Simulation summary

formula; system; theory; remark; gallium-71 quadrupolar coupling C_Q [MHz]
InGaZnO4 (amorphous, quench rate = 270 K/ps); "Ga atom (bonded to 5 O; 2.60 Å from the defect) at interstitial H (charge +1; as a hydroxyl; nearest metals Ga at 2.3 Å, Zn at 2.5 Å, Zn at 2.6 Å, Ga at 2.6 Å and Zn at 2.8 Å)"; LAK on r2SCAN geometries; "such values missed their lab check; a learned potential made the glass; includes a lasting rearrangement of the glass"; 13.2